Calculated properties

At the vdW-DF2 level, Bi substituting for Te (site 2 of 3) in In4HgTe3 (P2/c) (1 in 12) (remark: doubtful: it includes the strain energy of another functional's geometry) shows a substitutional energy of 0.93 eV.

According to PBEsol, calcium at the magnesium position (Ca(Mg)) in tetragonal SrMg2InGe (I4mm, #107) (1/10 substitution) has a substitutional energy of 0.21 eV.

At the HSE06 level, aluminum at the platinum position (Al(Pt)) in cubic CaYPt2 (Fm-3m, #225) (1/16 substitution) (remark: doubtful) shows a substitutional energy of 2.07 eV.

According to r2SCAN+rVV10, germanium at the sulfur position (Ge(S)) (site 4 of 6) in niobium trisulfide-I (1/24 substitution) has a substitutional energy of 2.68 eV.

According to LDA, Pb substituting for Bi (site 2 of 3) in Bi3SbSe3Te3 (Cm) (1 in 9) (remark: doubtful: it includes the strain energy of another functional's geometry) has a substitutional energy of 0.15 eV.

According to SevenNet-l3i5 (machine-learned potential), rubidium at the cesium position (Rb(Cs)) in trigonal Cs2Sb2Al2O7 (P-3m1, #164) (1/6 substitution) has a substitutional energy of -0.01 eV.

According to r2SCAN+D3(BJ)-ATM, tin at the sulfur position (Sn(S)) in cubic Ag4TeO4S (P213, #198) (1/4 substitution) has a substitutional energy of 4.04 eV.

According to r2SCAN+D3(BJ), fluorine at the oxygen position (F(O)) in tetragonal Cs4PtO4 (I4/m, #87) (1/16 substitution) (remark: doubtful: it includes the strain energy of another functional's geometry) has a substitutional energy of -2.39 eV.

According to r2SCAN+rVV10, lead at the copper position (Pb(Cu)) in orthorhombic CaScCuSe3 (Cmcm, #63) (1/6 substitution) (remark: doubtful) has a substitutional energy of 3.42 eV.

At the optB88-vdW level, tellurium at the arsenic position (Te(As)) (site 1 of 2) in orthorhombic La5As4Sb (Immm, #71) (1/12 substitution) shows a substitutional energy of -0.57 eV.

According to r2SCAN, palladium at the copper position (Pd(Cu)) (next to 5 In and 9 Ni) in trigonal Ni5Cu3In4 (P3m1, #156) (1/9 substitution) has a substitutional energy of -0.63 eV.

At the HSE06 level, gold at the cobalt position (Au(Co)) in rhombohedral LaCo (R-3m, #166) (1/14 substitution) shows a substitutional energy of -1.45 eV.